G0W0@r²SCAN (with r²SCAN's spin-orbit coupling added) predicts that CaO₅Sr₄ [I4/m, #87] has a theoretical least direct gap by G0W0 with spin-orbit coupling of 5.83 eV and a theoretical excess of the least direct gap over the band gap by G0W0 with spin-orbit coupling of 0.10 eV. G0W0@r²SCAN (with r²SCAN's spin-orbit coupling added) predicts that Ag₄SiO₄ (silver orthosilicate) [P4₂/n, #86] has a theoretical least direct gap by G0W0 with spin-orbit coupling of 2.56 eV and a theoretical excess of the least direct gap over the band gap by G0W0 with spin-orbit coupling of 0.55 eV. G0W0@r²SCAN (with r²SCAN's spin-orbit coupling added) gives Cd₄S₅Zn [R3m, #160] a theoretical least direct gap by G0W0 with spin-orbit coupling of 2.45 eV and a theoretical excess of the least direct gap over the band gap by G0W0 with spin-orbit coupling of 0.00 eV. G0W0@r²SCAN (with r²SCAN's spin-orbit coupling added) predicts that InVO4 [P-1] has a theoretical least direct gap by G0W0 with spin-orbit coupling of 3.85 eV and a theoretical excess of the least direct gap over the band gap by G0W0 with spin-orbit coupling of 0.22 eV. G0W0@r²SCAN (with r²SCAN's spin-orbit coupling added) gives Ba₂O₅Y₂ [C2/m, #12] a theoretical least direct gap by G0W0 with spin-orbit coupling of 5.02 eV and a theoretical excess of the least direct gap over the band gap by G0W0 with spin-orbit coupling of 0.17 eV. G0W0@r²SCAN (with r²SCAN's spin-orbit coupling added) predicts that HgCd4Te5 [I-4] has a theoretical least direct gap by G0W0 with spin-orbit coupling of 1.12 eV and a theoretical excess of the least direct gap over the band gap by G0W0 with spin-orbit coupling of 0.00 eV. G0W0@r²SCAN (with r²SCAN's spin-orbit coupling added) gives RhSSn [P2₁/c, #14] a theoretical least direct gap by G0W0 with spin-orbit coupling of 0.76 eV and a theoretical excess of the least direct gap over the band gap by G0W0 with spin-orbit coupling of 0.20 eV. G0W0@r²SCAN (with r²SCAN's spin-orbit coupling added) predicts that LiNb3O8 [P21/c] has a theoretical least direct gap by G0W0 with spin-orbit coupling of 4.86 eV and a theoretical excess of the least direct gap over the band gap by G0W0 with spin-orbit coupling of 0.04 eV. G0W0@r²SCAN (with r²SCAN's spin-orbit coupling added) gives Bi₂O₅Ti [Cmc2₁, #36] a theoretical least direct gap by G0W0 with spin-orbit coupling of 4.07 eV and a theoretical excess of the least direct gap over the band gap by G0W0 with spin-orbit coupling of 0.21 eV. G0W0@r²SCAN (with r²SCAN's spin-orbit coupling added) predicts that BiOS [I4/mmm, #139] has a theoretical least direct gap by G0W0 with spin-orbit coupling of 1.59 eV and a theoretical excess of the least direct gap over the band gap by G0W0 with spin-orbit coupling of 0.57 eV. G0W0@r²SCAN (with r²SCAN's spin-orbit coupling added) predicts that AlAsSeZn [R3m, #160] has a theoretical least direct gap by G0W0 with spin-orbit coupling of 2.66 eV and a theoretical excess of the least direct gap over the band gap by G0W0 with spin-orbit coupling of 0.00 eV. G0W0@r²SCAN (with r²SCAN's spin-orbit coupling added) gives BaLi₂S₄Sn [I-42m, #121] a theoretical least direct gap by G0W0 with spin-orbit coupling of 4.35 eV and a theoretical excess of the least direct gap over the band gap by G0W0 with spin-orbit coupling of 0.00 eV. G0W0@r²SCAN (with r²SCAN's spin-orbit coupling added) predicts that ordered chalcopyrite zinc tin phosphide has a theoretical least direct gap by G0W0 with spin-orbit coupling of 1.70 eV and a theoretical excess of the least direct gap over the band gap by G0W0 with spin-orbit coupling of 0.00 eV. G0W0@r²SCAN (with r²SCAN's spin-orbit coupling added) gives Cs₂Mg₂Te₃ [C2/m, #12] a theoretical least direct gap by G0W0 with spin-orbit coupling of 3.35 eV and a theoretical excess of the least direct gap over the band gap by G0W0 with spin-orbit coupling of 0.06 eV. G0W0@r²SCAN (with r²SCAN's spin-orbit coupling added) predicts that O₄PbZr [P2/c, #13] has a theoretical least direct gap by G0W0 with spin-orbit coupling of 3.54 eV and a theoretical excess of the least direct gap over the band gap by G0W0 with spin-orbit coupling of 0.14 eV. G0W0@r²SCAN gives anhydrite II (calcium sulfate) a theoretical least direct gap by G0W0 with spin-orbit coupling of 10.33 eV and a theoretical excess of the least direct gap over the band gap by G0W0 with spin-orbit coupling of 0.54 eV.